Calculated properties

Compound; Case; Method; Remark; Result
gaseous Nb(NH2); name: amidoniobium; G0W0@ωB97X-D3(BJ)//ωB97X-D3(BJ); not checked against measurements; "electron binding energy of occupied level 1, numbered downward from the highest with degenerate levels taken together 6.7 eV; electron binding energy of occupied level 2, numbered downward from the highest with degenerate levels taken together 6.8 eV; electron binding energy of occupied level 3, numbered downward from the highest with degenerate levels taken together 9.7 eV; electron binding energy of occupied level 4, numbered downward from the highest with degenerate levels taken together 12.7 eV; electron binding energy of occupied level 5, numbered downward from the highest with degenerate levels taken together 15.9 eV; electron binding energy of occupied level 6, numbered downward from the highest with degenerate levels taken together 25.4 eV"
gaseous YH2(OH); name: dihydrido(hydroxo)yttrium; G0W0@ωB97X-D3(BJ)//ωB97X-D3(BJ); not checked against measurements; "electron binding energy of occupied level 1, numbered downward from the highest with degenerate levels taken together 9.1 eV; electron binding energy of occupied level 2, numbered downward from the highest with degenerate levels taken together 9.9 eV; electron binding energy of occupied level 3, numbered downward from the highest with degenerate levels taken together 12.0 eV; electron binding energy of occupied level 4, numbered downward from the highest with degenerate levels taken together 16.4 eV; electron binding energy of occupied level 5, numbered downward from the highest with degenerate levels taken together 29.5 eV; electron binding energy of occupied level 6, numbered downward from the highest with degenerate levels taken together 32.8 eV"
gaseous InCl2(PH3); name: dichloro(phosphine)indium; G0W0@ωB97X-D3(BJ)//ωB97X-D3(BJ); not checked against measurements; "electron binding energy of occupied level 1, numbered downward from the highest with degenerate levels taken together 8.3 eV; electron binding energy of occupied level 2, numbered downward from the highest with degenerate levels taken together 10.8 eV; electron binding energy of occupied level 3, numbered downward from the highest with degenerate levels taken together 11.0 eV; electron binding energy of occupied level 4, numbered downward from the highest with degenerate levels taken together 11.3 eV; electron binding energy of occupied level 5, numbered downward from the highest with degenerate levels taken together 11.5 eV; electron binding energy of occupied level 6, numbered downward from the highest with degenerate levels taken together 11.9 eV"
gaseous Ni(CO)3(OH2); name: aquatricarbonylnickel; G0W0@ωB97X-D3(BJ)//ωB97X-D3(BJ); not checked against measurements; "electron binding energy of occupied level 1, numbered downward from the highest with degenerate levels taken together 7.7 eV; electron binding energy of occupied level 2, numbered downward from the highest with degenerate levels taken together 7.8 eV; electron binding energy of occupied level 3, numbered downward from the highest with degenerate levels taken together 8.5 eV; electron binding energy of occupied level 4, numbered downward from the highest with degenerate levels taken together 13.7 eV; electron binding energy of occupied level 5, numbered downward from the highest with degenerate levels taken together 14.5 eV; electron binding energy of occupied level 6, numbered downward from the highest with degenerate levels taken together 15.5 eV"
gaseous WMe4; name: tetramethyltungsten; G0W0@ωB97X-D3(BJ)//ωB97X-D3(BJ); not checked against measurements; "electron binding energy of occupied level 1, numbered downward from the highest with degenerate levels taken together 6.9 eV; electron binding energy of occupied level 2, numbered downward from the highest with degenerate levels taken together 10.0 eV; electron binding energy of occupied level 3, numbered downward from the highest with degenerate levels taken together 10.3 eV; electron binding energy of occupied level 4, numbered downward from the highest with degenerate levels taken together 11.1 eV; electron binding energy of occupied level 5, numbered downward from the highest with degenerate levels taken together 11.4 eV; electron binding energy of occupied level 6, numbered downward from the highest with degenerate levels taken together 13.4 eV"
gaseous Ta(NMe2)3; name: tris(dimethylamido)tantalum; G0W0@ωB97X-D3(BJ)//ωB97X-D3(BJ); not checked against measurements; "electron binding energy of occupied level 1, numbered downward from the highest with degenerate levels taken together 4.9 eV; electron binding energy of occupied level 2, numbered downward from the highest with degenerate levels taken together 8.2 eV; electron binding energy of occupied level 3, numbered downward from the highest with degenerate levels taken together 8.8 eV; electron binding energy of occupied level 4, numbered downward from the highest with degenerate levels taken together 11.4 eV; electron binding energy of occupied level 5, numbered downward from the highest with degenerate levels taken together 12.0 eV; electron binding energy of occupied level 6, numbered downward from the highest with degenerate levels taken together 12.9 eV"
gaseous AlH2(SiH3); name: dihydrido(silyl)aluminium; G0W0@ωB97X-D3(BJ)//ωB97X-D3(BJ); -; electron binding energy of occupied level 1, numbered downward from the highest with degenerate levels taken together 10.1 eV
gaseous SiH(OMe)3; name: trimethoxysilane; G0W0@ωB97X-D3(BJ)//ωB97X-D3(BJ); -; "electron binding energy of occupied level 1, numbered downward from the highest with degenerate levels taken together 11.0 eV; electron binding energy of occupied level 2, numbered downward from the highest with degenerate levels taken together 11.3 eV; electron binding energy of occupied level 3, numbered downward from the highest with degenerate levels taken together 11.8 eV; electron binding energy of occupied level 4, numbered downward from the highest with degenerate levels taken together 12.5 eV; electron binding energy of occupied level 5, numbered downward from the highest with degenerate levels taken together 13.7 eV; electron binding energy of occupied level 6, numbered downward from the highest with degenerate levels taken together 15.3 eV"
gaseous TaF4(OSiMe3); name: tetrafluoro(trimethylsiloxo)tantalum; G0W0@ωB97X-D3(BJ)//ωB97X-D3(BJ); not checked against measurements; "electron binding energy of occupied level 1, numbered downward from the highest with degenerate levels taken together 11.5 eV; electron binding energy of occupied level 2, numbered downward from the highest with degenerate levels taken together 13.6 eV; electron binding energy of occupied level 3, numbered downward from the highest with degenerate levels taken together 13.7 eV; electron binding energy of occupied level 4, numbered downward from the highest with degenerate levels taken together 14.1 eV; electron binding energy of occupied level 5, numbered downward from the highest with degenerate levels taken together 14.2 eV; electron binding energy of occupied level 6, numbered downward from the highest with degenerate levels taken together 14.4 eV"
gaseous c-C4F8O; name: octafluorotetrahydrofuran; G0W0@ωB97X-D3(BJ)//ωB97X-D3(BJ); -; "electron binding energy of occupied level 1, numbered downward from the highest with degenerate levels taken together 13.2 eV; electron binding energy of occupied level 2, numbered downward from the highest with degenerate levels taken together 14.1 eV; electron binding energy of occupied level 3, numbered downward from the highest with degenerate levels taken together 14.9 eV; electron binding energy of occupied level 4, numbered downward from the highest with degenerate levels taken together 15.5 eV; electron binding energy of occupied level 5, numbered downward from the highest with degenerate levels taken together 16.2 eV; electron binding energy of occupied level 6, numbered downward from the highest with degenerate levels taken together 16.7 eV"
gaseous IF2; name: iodine difluoride; G0W0@ωB97X-D3(BJ)//ωB97X-D3(BJ); not checked against measurements; "electron binding energy of occupied level 1, numbered downward from the highest with degenerate levels taken together 11.0 eV; electron binding energy of occupied level 2, numbered downward from the highest with degenerate levels taken together 11.3 eV; electron binding energy of occupied level 3, numbered downward from the highest with degenerate levels taken together 11.8 eV; electron binding energy of occupied level 4, numbered downward from the highest with degenerate levels taken together 13.4 eV; electron binding energy of occupied level 5, numbered downward from the highest with degenerate levels taken together 13.9 eV; electron binding energy of occupied level 6, numbered downward from the highest with degenerate levels taken together 14.2 eV"
gaseous SiCl4(NHMe2); name: tetrachloro(dimethylamine)silicon; G0W0@ωB97X-D3(BJ)//ωB97X-D3(BJ); -; "electron binding energy of occupied level 1, numbered downward from the highest with degenerate levels taken together 10.6 eV; electron binding energy of occupied level 2, numbered downward from the highest with degenerate levels taken together 11.3 eV; electron binding energy of occupied level 3, numbered downward from the highest with degenerate levels taken together 11.5 eV; electron binding energy of occupied level 4, numbered downward from the highest with degenerate levels taken together 11.6 eV; electron binding energy of occupied level 5, numbered downward from the highest with degenerate levels taken together 12.4 eV; electron binding energy of occupied level 6, numbered downward from the highest with degenerate levels taken together 13.9 eV"
gaseous InMe2(nPr); name: dimethyl(propyl)indium; G0W0@ωB97X-D3(BJ)//ωB97X-D3(BJ); -; electron binding energy of occupied level 1, numbered downward from the highest with degenerate levels taken together 8.8 eV
gaseous RuCpEt; name: (cyclopentadienyl)(ethyl)ruthenium; G0W0@ωB97X-D3(BJ)//ωB97X-D3(BJ); not checked against measurements; "electron binding energy of occupied level 1, numbered downward from the highest with degenerate levels taken together 6.8 eV; electron binding energy of occupied level 2, numbered downward from the highest with degenerate levels taken together 7.2 eV; electron binding energy of occupied level 3, numbered downward from the highest with degenerate levels taken together 7.5 eV; electron binding energy of occupied level 4, numbered downward from the highest with degenerate levels taken together 8.5 eV; electron binding energy of occupied level 5, numbered downward from the highest with degenerate levels taken together 9.8 eV; electron binding energy of occupied level 6, numbered downward from the highest with degenerate levels taken together 10.0 eV"
gaseous Ir(OAc)3; name: tris(acetato)iridium; G0W0@ωB97X-D3(BJ)//ωB97X-D3(BJ); not checked against measurements; "electron binding energy of occupied level 1, numbered downward from the highest with degenerate levels taken together 8.3 eV; electron binding energy of occupied level 2, numbered downward from the highest with degenerate levels taken together 8.7 eV; electron binding energy of occupied level 3, numbered downward from the highest with degenerate levels taken together 10.9 eV; electron binding energy of occupied level 4, numbered downward from the highest with degenerate levels taken together 11.2 eV; electron binding energy of occupied level 5, numbered downward from the highest with degenerate levels taken together 11.5 eV; electron binding energy of occupied level 6, numbered downward from the highest with degenerate levels taken together 12.1 eV"
gaseous Ge(hmds); name: (bis(trimethylsilyl)amido)germanium; G0W0@ωB97X-D3(BJ)//ωB97X-D3(BJ); not checked against measurements; "electron binding energy of occupied level 1, numbered downward from the highest with degenerate levels taken together 6.3 eV; electron binding energy of occupied level 2, numbered downward from the highest with degenerate levels taken together 9.5 eV; electron binding energy of occupied level 3, numbered downward from the highest with degenerate levels taken together 9.7 eV; electron binding energy of occupied level 4, numbered downward from the highest with degenerate levels taken together 10.0 eV; electron binding energy of occupied level 5, numbered downward from the highest with degenerate levels taken together 10.8 eV; electron binding energy of occupied level 6, numbered downward from the highest with degenerate levels taken together 11.2 eV"
gaseous WF2Cl4; name: tetrachlorodifluorotungsten; G0W0@ωB97X-D3(BJ)//ωB97X-D3(BJ); not checked against measurements; "electron binding energy of occupied level 1, numbered downward from the highest with degenerate levels taken together 11.4 eV; electron binding energy of occupied level 2, numbered downward from the highest with degenerate levels taken together 12.1 eV; electron binding energy of occupied level 3, numbered downward from the highest with degenerate levels taken together 12.5 eV; electron binding energy of occupied level 4, numbered downward from the highest with degenerate levels taken together 12.8 eV; electron binding energy of occupied level 5, numbered downward from the highest with degenerate levels taken together 13.4 eV; electron binding energy of occupied level 6, numbered downward from the highest with degenerate levels taken together 14.8 eV"
gaseous SnMe2F; name: fluorodimethyltin; G0W0@ωB97X-D3(BJ)//ωB97X-D3(BJ); not checked against measurements; "electron binding energy of occupied level 1, numbered downward from the highest with degenerate levels taken together 8.3 eV; electron binding energy of occupied level 2, numbered downward from the highest with degenerate levels taken together 10.3 eV; electron binding energy of occupied level 3, numbered downward from the highest with degenerate levels taken together 10.8 eV; electron binding energy of occupied level 4, numbered downward from the highest with degenerate levels taken together 12.6 eV; electron binding energy of occupied level 5, numbered downward from the highest with degenerate levels taken together 13.0 eV; electron binding energy of occupied level 6, numbered downward from the highest with degenerate levels taken together 13.3 eV"
gaseous Me2S; name: dimethyl sulfide; G0W0@ωB97X-D3(BJ)//ωB97X-D3(BJ); -; "electron binding energy of occupied level 1, numbered downward from the highest with degenerate levels taken together 8.8 eV; electron binding energy of occupied level 2, numbered downward from the highest with degenerate levels taken together 11.4 eV; electron binding energy of occupied level 3, numbered downward from the highest with degenerate levels taken together 12.9 eV; electron binding energy of occupied level 4, numbered downward from the highest with degenerate levels taken together 14.5 eV; electron binding energy of occupied level 5, numbered downward from the highest with degenerate levels taken together 14.9 eV; electron binding energy of occupied level 6, numbered downward from the highest with degenerate levels taken together 15.4 eV"
gaseous Rh(chd); name: (1,3-cyclohexadiene)rhodium; G0W0@ωB97X-D3(BJ)//ωB97X-D3(BJ); not checked against measurements; "electron binding energy of occupied level 1, numbered downward from the highest with degenerate levels taken together 5.9 eV; electron binding energy of occupied level 2, numbered downward from the highest with degenerate levels taken together 6.9 eV; electron binding energy of occupied level 3, numbered downward from the highest with degenerate levels taken together 7.3 eV; electron binding energy of occupied level 4, numbered downward from the highest with degenerate levels taken together 7.5 eV; electron binding energy of occupied level 5, numbered downward from the highest with degenerate levels taken together 7.8 eV; electron binding energy of occupied level 6, numbered downward from the highest with degenerate levels taken together 7.9 eV"
gaseous Co(O)H2; name: dihydridooxocobalt; G0W0@ωB97X-D3(BJ)//ωB97X-D3(BJ); "not checked against measurements; a species has a lower, rearranged form"; "electron binding energy of occupied level 1, numbered downward from the highest with degenerate levels taken together 9.7 eV; electron binding energy of occupied level 2, numbered downward from the highest with degenerate levels taken together 10.2 eV; electron binding energy of occupied level 3, numbered downward from the highest with degenerate levels taken together 10.6 eV; electron binding energy of occupied level 4, numbered downward from the highest with degenerate levels taken together 10.7 eV; electron binding energy of occupied level 5, numbered downward from the highest with degenerate levels taken together 11.5 eV; electron binding energy of occupied level 6, numbered downward from the highest with degenerate levels taken together 12.4 eV"
gaseous TaCl3(NH2); name: amidotrichlorotantalum; G0W0@ωB97X-D3(BJ)//ωB97X-D3(BJ); not checked against measurements; "electron binding energy of occupied level 1, numbered downward from the highest with degenerate levels taken together 7.0 eV; electron binding energy of occupied level 2, numbered downward from the highest with degenerate levels taken together 10.8 eV; electron binding energy of occupied level 3, numbered downward from the highest with degenerate levels taken together 11.7 eV; electron binding energy of occupied level 4, numbered downward from the highest with degenerate levels taken together 12.0 eV; electron binding energy of occupied level 5, numbered downward from the highest with degenerate levels taken together 12.4 eV; electron binding energy of occupied level 6, numbered downward from the highest with degenerate levels taken together 12.9 eV"
gaseous SeMe2; name: dimethylselenium; G0W0@ωB97X-D3(BJ)//ωB97X-D3(BJ); -; "electron binding energy of occupied level 1, numbered downward from the highest with degenerate levels taken together 8.3 eV; electron binding energy of occupied level 2, numbered downward from the highest with degenerate levels taken together 11.1 eV; electron binding energy of occupied level 3, numbered downward from the highest with degenerate levels taken together 12.3 eV; electron binding energy of occupied level 4, numbered downward from the highest with degenerate levels taken together 14.6 eV; electron binding energy of occupied level 5, numbered downward from the highest with degenerate levels taken together 15.2 eV; electron binding energy of occupied level 6, numbered downward from the highest with degenerate levels taken together 19.5 eV"
gaseous NbCl4(OSiMe3); name: tetrachloro(trimethylsiloxo)niobium; G0W0@ωB97X-D3(BJ)//ωB97X-D3(BJ); not checked against measurements; "electron binding energy of occupied level 1, numbered downward from the highest with degenerate levels taken together 10.6 eV; electron binding energy of occupied level 2, numbered downward from the highest with degenerate levels taken together 11.1 eV; electron binding energy of occupied level 3, numbered downward from the highest with degenerate levels taken together 11.3 eV; electron binding energy of occupied level 4, numbered downward from the highest with degenerate levels taken together 11.5 eV; electron binding energy of occupied level 5, numbered downward from the highest with degenerate levels taken together 11.9 eV; electron binding energy of occupied level 6, numbered downward from the highest with degenerate levels taken together 12.4 eV"